Simulation summary

| Compound | System | Method | Remark | Net W growth per cycle (200 °C) [atoms/nm²] | Net W growth per cycle (300 °C) [atoms/nm²] | Net W growth per cycle (400 °C) [atoms/nm²] |
|---|---|---|---|---|---|---|
| thermal ALD of W on W(110) from WH2Cp2, then chd | doses: 10 Pa for 2 s then 100 Pa for 10 s, with 5 s purges, chd: 1,3-cyclohexadiene | a mean-field microkinetic model on r²SCAN+rVV10//rev-vdW-DF2 (worse than guessing on published processes) | this model missed its lab check; the precursor already loosens a ligand as it lands; the model has no sink for the precursor's carbon, so any that stays limits growth; no growth of W, with solid C favoured; that may be false, as this functional puts deposition too far uphill | 0.00 | 0.00 | 0.00 |